trigonal MnSb10Te7 (space group P-3m1) was studied in r2SCAN+rVV10, where its net spin moment equals 0.00 Bohr magnetons per atom. Within HSEsol, zinc silicate phase II is found to have a net spin moment of 0.00 Bohr magnetons per atom. Within r²SCAN, orthorhombic Ti2AgC (space group Pmmn) is found to have a net spin moment of 0.00 Bohr magnetons per atom. Within r²SCAN, Mg2VB4 (space group R-3m) is found to have a net spin moment of 0.00 Bohr magnetons per atom. Within r²SCAN, Ru7RhGe12 (space group P21212) is found to have a net spin moment of 0.00 Bohr magnetons per atom. Within HSE, BaAlGeN3 (space group Cc) is found to have a net spin moment of 0.00 Bohr magnetons per atom. Within r2SCAN+U, triclinic NiNb7V7AsO32 (space group P1) (remark: the magnetic order is undecided) is found to have a net spin moment of 0.15 Bohr magnetons per atom. trigonal Mg6Ti2N (space group P-3m1) was studied in r²SCAN, where its net spin moment equals 0.00 Bohr magnetons per atom. tetragonal CsZr6Te2 (space group I4/mmm) was studied in r2SCAN+rVV10, where its net spin moment equals 0.00 Bohr magnetons per atom. Within GGA-PBEsol, tetragonal Ta3Si (space group P42/n) is found to have a net spin moment of 0.00 Bohr magnetons per atom. topaz (Al2SiO4F2) was studied in HSE, where its net spin moment equals 0.00 Bohr magnetons per atom. Within r2SCAN+rVV10, monoclinic ordered Mg0.75Zn0.25In2S4 (space group P2/m) is found to have a net spin moment of 0.00 Bohr magnetons per atom. rhombohedral Mo6Ru3PtN2 (space group R32) was studied in r²SCAN, where its net spin moment equals 0.00 Bohr magnetons per atom. monoclinic Ba2CaSnTe4 (space group Cm) was studied in HSE, where its net spin moment equals 0.00 Bohr magnetons per atom. Within GGA-PBEsol, orthorhombic Ti2Nb2N5 (space group Cmcm) is found to have a net spin moment of 0.00 Bohr magnetons per atom. Within r2SCAN+U, Co15V(TeO3)8F16 (space group P1) is found to have a net spin moment of 0.00 Bohr magnetons per atom. Within r²SCAN, orthorhombic MgRhSn2 (space group Pnma) is found to have a net spin moment of 0.00 Bohr magnetons per atom. Within r²SCAN, orthorhombic CoGaGe (space group Pnma) is found to have a net spin moment of 0.00 Bohr magnetons per atom. cubic CaY2S4 (space group Fd-3m) was studied in r²SCAN, where its net spin moment equals 0.00 Bohr magnetons per atom. monoclinic CeZr5C4N2 (space group P21/m) was studied in GGA-PBEsol, where its net spin moment equals 0.00 Bohr magnetons per atom. Within rev-vdW-DF2, Ac6GeTe5 (space group P-3m1) is found to have a net spin moment of 0.00 Bohr magnetons per atom. ScMn2Fe4Sn6 (space group Cmmm) was studied in r²SCAN, where its net spin moment equals 0.00 Bohr magnetons per atom. Within r²SCAN, tetragonal MnU4N8 (space group P4/mmm) is found to have a net spin moment of 0.00 Bohr magnetons per atom. Cu2MgSiTe4 (space group I-42m) was studied in r²SCAN, where its net spin moment equals 0.00 Bohr magnetons per atom.